Simulation summary

| compound | system | theory | remark | NQCC C_Q for Ga-71 [MHz] |
|---|---|---|---|---|
| InGaZnO$_4$ in a low-density amorphous state at 5.24 g/cm³ | Ga atom (bonded to 4 O; 3.40 Å from the defect) at an O vacancy holding one H (charge -1; as H on metal; the missing O was bonded to 2 In and 2 Zn; nearest metals In at 1.7 Å, Zn at 1.8 Å, In at 2.1 Å, Zn at 2.3 Å and Ga at 3.4 Å) | HSE06 on r²SCAN geometries | such values missed their lab check; a learned potential made the glass; it may ionize in a larger cell; metals trap two of the electrons, and in HSE06 such forms are almost never as stable as charge +1 | 24.8 |